We ran MS2 on Mg5 Ti3 [I4/mmm] and found that its calculated E_gap is 0.0 eV.